First-principles data

[PBEsol ΔSCF on r2SCAN geometries] amorphous Al2O3 between Mo(110) electrodes, Al atom (bonded to 4 O at 1.75 to 1.82 Å; 3.1 Å into the amorphous Al2O3 from the electrode's outer plane) in a stack (remark: atoms' shifts narrowly missed their lab check; one small model of the interface; the stack has a lower, rebuilt form; the shift's zero is unsure by a few tenths of an eV; the frozen core made Al's shifts 12% off in test molecules): Al 2p binding energy shift relative to the average in amorphous Al2O3 at 3 to 5.5 Å from the metal = 0.07 eV, initial-state Al 2p CLS relative to the average line 3 to 5.5 Å into the amorphous Al2O3 from the metal = 0.17 eV, Al 2p binding-energy shift due to final-state effects (reference: average line in amorphous Al2O3, 3 to 5.5 Å from the metal) = -0.10 eV